Simulation summary

Formula	Space group	Theory	Remark	Absorption threshold for vertical transitions at α = 1 μm⁻¹ [eV]	Theoretical E_onset − E_g [eV]	Absorption threshold for vertical transitions at α = 10 μm⁻¹ [eV]	Absorption coefficient at 589 nm from direct transitions [per μm]	Ideal solar cell efficiency for a 0.5 μm thick absorber with direct absorption only [%]
Na₂GeOSe₂	Cmc2₁	r2SCAN shifted to the HSE06 gap	-	3.22	0.47	3.75	0.00	2.3
strontium scandium tantalum oxide (Sr₂ScTaO₆)	C2/m	r2SCAN shifted to the HSE06 gap	-	5.29	0.28	5.57	0.00	0.0
PtSO₄	P4₂/m	r2SCAN shifted to the HSE06 gap	-	4.39	0.28	4.43	0.00	0.0
copper mercury fluoride (CuHgF₃)	P-1	r2SCAN shifted to the HSE06 gap	-	3.66	0.12	5.12	0.00	0.6
lithium technetium fluoride (Li₂TcF₇)	C2/c	r2SCAN shifted to the HSE06 gap	-	3.96	0.16	6.25	0.00	0.1
potassium lithium beryllium fluoride (KLiBeF₄)	P6₃	r2SCAN shifted to the HSE06 gap	-	9.65	0.43	10.25	0.00	0.0
Sr₂MgTeO₆	C2/m	r2SCAN shifted to the HSE06 gap	-	5.33	0.74	5.87	0.00	0.0
monazite-type PbCrO₄	-	r2SCAN shifted to the HSE06 gap	-	2.94	0.09	3.43	0.00	5.1
lithium barium gallium selenide (LiBa₂GaSe₄)	P2₁/m	r2SCAN+rVV10 shifted to the HSE06 gap	-	3.03	0.43	3.62	0.00	3.5
Pr₅O₄(TeO₃)₂Br₃	C2/m	r2SCAN shifted to the HSE06 gap	4f levels left out	4.72	0.01	4.82	0.00	0.0
kosnarite (KZr₂(PO₄)₃)	-	r2SCAN shifted to the HSE06 gap	-	6.46	0.17	6.60	0.00	0.0
Mg3FeAl12Si4O24(BO3)4	Pm	r2SCAN+U shifted to the HSE06 gap	-	6.28	2.34	7.77	0.00	0.0